DFT results

Formula	Space group	Method	Atomic volume [Å³/atom]
SrSiH	Cmcm	r²SCAN+rVV10	19.7